Ga at the Σ5 (310)[001] symmetric tilt grain boundary in bcc Mo, one solute atom per 0.78 nm² by r²SCAN (remark: only its sign was checked against measurements) → ΔW_sep per solute atom (Rice-Wang), solute at the most stable site of either fracture surface, negative for embrittlement -1.42 eV, change in ideal work of separation per area, solute in its most stable free-surface site on either side -0.29 J/m²
amorphous In-Ga-Zn oxide (In:Ga:Zn = 1:3:2), O atom (bonded to 2 Ga and 2 Zn; 3.25 Å from the defect) at an O vacancy holding one H (charge -1; as H on metal; the missing O was bonded to 2 Ga and 2 Zn; nearest metals Ga at 1.8 Å, Zn at 2.2 Å, Ga at 2.4 Å, Zn at 3.3 Å and Ga at 3.6 Å) by r²SCAN (remark: such values missed their lab check; a learned potential made the glass; metals trap two of the electrons, and in HSE06 such forms are almost never as stable as charge +1) → ¹⁷O C_Q 1.92 MHz, EFG asymmetry parameter η 0.70
acetone adsorbed on bare monoclinic ZrO2(-111), coverage 0.75 per nm², intact by HSE06-D3//r2SCAN+rVV10 (remark: a bond of the surface opens) → energy of adsorption, negative when adsorption is favorable -1.79 eV
β-Ga2O3 [No. 12], Nb(Ga) defect, octahedral Ga site, charge +1, 1 unpaired electron, no free-carrier scattering, 1e20 defects/cm³, averaged over directions by PBEsol (partly with r2SCAN force constants) + T-matrix and Boltzmann transport (remark: the same calculation in r2SCAN missed its lab check on dopants that give free carriers; the defect's scattering is probably a little low; leaves out scattering by the defect's spin or reorientation) → lattice thermal conductivity κL at 300 K for a boundary mean free path of 20 nm 5.42 W m⁻¹ K⁻¹, lattice thermal conductivity κL at 300 K for a boundary mean free path of 100 nm 8.62 W m⁻¹ K⁻¹, lattice thermal conductivity κL at 300 K for a boundary mean free path of 1000 nm 12.9 W m⁻¹ K⁻¹
diamond-cubic Ge, C(Ge)-V(Ge), at the measured lattice, charge -3, spin 1/2, about Cs symmetry, nucleus: Ge with 4 Ge at 2.45 to 2.46 Å, 5.8 Å from the atom with the most spin, mean of 2 alike by PBEsol on HSE06 geometries → local spin population from Voronoi analysis 0.014 electrons
F interstitial in amorphous In-Ga-Zn-O (In:Ga:Zn = 4:2:3), at a site where it rests at charge -1 as a fluoride ion, with F bonded to Zn at 2.05 Å, In at 2.19 Å, In at 2.31 Å, Fermi level at the conduction band minimum, against ½F2 by DD-PBE0 (remark: a learned potential made the glass; not checked against measurements; one site in one model; includes a lasting rearrangement of the glass) → formation energy in charge state -1 -4.28 eV
amorphous Ga-Zn mixed oxide with a molar Ga-to-Zn ratio of 2:1, O atom (bonded to 1 Ga and 2 Zn at 1.83 to 2.00 Å), defect-free, quenched sample 4 by HSE06 on r2SCAN geometries (remark: such values missed their lab check; a learned potential made the glass) → ¹⁷O C_Q -3.68 MHz
aqueous reaction [Sr(C3H3O4)(H2O)6]+ + H2O ⇄ [Sr(C3H2O4)(H2O)7] + H+, ligand, in any protonation state: malonate by r2SCAN-D4/SMD//B3LYP-D4 with 12 explicit outer waters (remark: the same calculation in ωB97M-V/SMD missed its lab check; the method's mean absolute error on like measurements is 2.6 log units) → pK_a at 25 °C 1.4
Zn and Hf co-doped wurtzite GaN (8.33% and 8.33% of cation sites, respectively), (0001) film at +2% biaxial strain, one quasi-random Ga40Zn4Hf4N48 cell by LDA (remark: not checked against measurements) → a-axis length 3.257 angstrom, lattice parameter c 5.087 angstrom
diamond cubic Si, Se(Si)-Te(Si), charge +1, spin 1/2, about C3v symmetry, nucleus: Si with 4 Si at 2.35 to 2.36 Å, 3.68 Å from the atom with the most spin, mean of 6 alike by HSE06 (remark: probably depends on the cell's size; sensitive to the k-mesh; the isotropic part lacks core polarization) → eigenvalue of A(²⁹Si) closest to zero -13.5 MHz, middle principal silicon-29 HFC value by magnitude -14.4 MHz, ²⁹Si principal hyperfine coupling constant of largest magnitude -15.9 MHz
TiSi2 [No. 70], Sb randomly substituted for Si, 2.9 per 100 lattice sites, or 4% of the Si sites by PBEsol → root-mean-square displacement of atoms from their ideal lattice positions 0.06 angstrom, largest eigenvalue of the strain tensor relative to the volume-matched perfect crystal, in any cell, accurate to within 2 points 0.2 %
AlZr3 [No. 221], C(i)-V(Zr) by PBEsol + defect scattering theory (remark: not checked against measurements; probably only metastable against splitting into two defects) → specific residual resistivity (dilute limit) 49.7 μΩ cm per at.%